First-principles data

HISS gives the (001) surface of NaRuBi2O6 (P21/c) (4.0 Å film) (remark: not the ground state) a calculated band gap of 2.55 eV.

HSE06 gives the trigonal Ir2Cu3Al3(11-20) surface (P3m1) (10.4 Å thin film) a density of states within about 0.2 eV of the Fermi level of 0.323 states/eV per atom.

LDA gives the point defect As_Te (site 3 of 4) in monoclinic Cd3SeTe2 (Cm) (site fraction 1/12) a calculated widest gap near the Fermi level of 0.254 eV and a calculated gap between filled and empty levels of 0.000 eV.

r2SCAN+rVV10 predicts that the point defect F_O (site 4 of 8) in monoclinic HfTiGe2O8 (Cm) (site fraction 1/24) has a substitution energy of 0.18 eV.

rVV10 predicts that the point defect Cu_i^{0} in monoclinic Pt2S2SeTe (Cm) (36-atom supercell) has a density of states within about 0.4 eV of the Fermi level of 0.329 states/eV per atom.

r2SCAN gives V3N2 (R-3c) a formation energy of -1.15 eV per atom.

PBEsol predicts that a neutral Mo-on-Cr antisite in Mo4Cr (I4/m) (25-atom cell, Mo-rich) has a formation energy of 0.09 eV.

r2SCAN predicts that orthorhombic In2TeMoO8 (Cmmm) (remark: doubtful: the gap is so narrow that the bands may be crossed or inverted) has a calculated smallest direct gap of 0.362 eV.

HSE06 gives the point defect Bi_Te^{0} (site 3 of 3) in rhombohedral Sn4BiTe5 (R-3m) (30-atom supercell) a density of states within about 0.4 eV of the Fermi level of 0.359 states/eV per atom.

PBEsol predicts that a neutral Zr vacancy in Zr2InAl (P4/mmm) (32-atom cell, from the pure elements) has a formation energy of 1.98 eV.

r2SCAN predicts that the point defect Ca_i^{0} in orthorhombic ordered Ba0.75Ca0.25Te (Cmmm) (supercell size: 32 atoms, reference: pure elements) has a formation energy of 2.05 eV.

HSE06 predicts that the point defect Mo_W in tetragonal Ta3W (P4/mmm) (site fraction 1/8) has a substitution energy of -0.17 eV.

r2SCAN predicts that Cu3Ga3Se2Te4 (C2) has a calculated widest gap near the Fermi level of 0.608 eV and a calculated gap between filled and empty levels of 0.608 eV.

r2SCAN+D3(BJ) predicts that the orthorhombic Rh2B(010) surface (Pnma) (5.7 Å thin film) has a work function of 4.94 eV.

r2SCAN gives orthorhombic Co5Cu2 (Immm) a density of states within about 0.2 eV of the Fermi level of 0.725 states/eV per atom, a spin polarisation near the Fermi level of -64.81 % and a largest spin moment on one atom of 1.955 μB.

vdW-DF predicts that monoclinic TaCo2Te3 (P21/m) has a calculated band gap of 0.00 eV.

r2SCAN predicts that the point defect H_i^{0} in hexagonal Cu2Si (P-62m) (27-atom supercell) has a density of states within about 0.4 eV of the Fermi level of 0.247 states/eV per atom.

HSE06 predicts that the orthorhombic MoCoNi2Si5(100) surface (Imm2) (5.7 Å thin film) has a density of states within about 0.2 eV of the Fermi level of 0.217 states/eV per atom.

r2SCAN+rVV10 predicts that a neutral Sn vacancy in SnPt3S4Se4 (P3m1) (48-atom cell, from the pure elements) has a formation energy of 5.76 eV.

HSE06 predicts that the point defect Sn_Ni in rhombohedral InNiO3 (R3c) (site fraction 1/8) (remark: doubtful) has a net spin moment of the cell of 8 μB.

SCAN+rVV10 predicts that the monoclinic Pd2Au2Ag3(110) surface (C2/m) (11.0 Å thin film) has a density of states within about 0.2 eV of the Fermi level of 0.313 states/eV per atom.

vdW-DF-C09 gives the tetragonal Ag4Cu(100) surface (I4/m) (9.5 Å thin film) (remark: doubtful) a density of states within about 0.2 eV of the Fermi level of 0.259 states/eV per atom.

HSE06 predicts that the point defect B_i^{0} in monoclinic Zr3TiMoC5 (Cm) (30-atom supercell) has a density of states within about 0.4 eV of the Fermi level of 0.188 states/eV per atom.

HSE06 predicts that a (110)-cut slab of Ba2MgAu (thickness: approx. 8 Å, indexing: ordered cell) has a calculated band gap of 0.00 eV.

r2SCAN predicts that trigonal BaHfV2O8 (P-3m1) has a shear modulus (Hill average) of 31.07 GPa, a Young's modulus (Hill average) of 81.43 GPa, an elastic constant C11 of 137.6 GPa and an elastic constant C12 of 69.40 GPa.

PET-OMat-S (machine-learned potential) gives cubic RuPt7Al8 (Pm-3m) a bulk modulus of 187 GPa.

HSE06 gives the (100) surface of Cs2SnCl4Br2 (I4/mmm) (7.5 Å film) a calculated smallest direct gap of 3.786 eV.

PBEsol gives the point defect Ga_Si in trigonal NiSiP2 (P3m1) (site fraction 1/9) a substitution energy of 0.15 eV.

r2SCAN predicts that tetragonal Rb3PdF5 (P4/mbm) has a calculated widest gap near the Fermi level of 2.800 eV and a calculated gap between filled and empty levels of 2.800 eV.

r2SCAN predicts that Pb substituting for Ag in AgCuAsO4 (I-4) (1 in 4) has a lattice constant a of 5.714 Å, a lattice constant c of 6.072 Å, a mean distance from the doped site to its 4 nearest neighbours of 2.475 Å and a change in volume per atom of 4.742 %.

MACE-MPA-0 (machine-learned potential) gives trigonal Pt9Li2Ag (P-3m1) a volume of 15.0 Å³ per atom.

optB88-vdW predicts that Ta substituting for Bi in rhombohedral BiFeO3 (R3c) (1 in 8) (remark: doubtful: it includes the strain energy of another functional's geometry) has a substitution energy of -3.73 eV.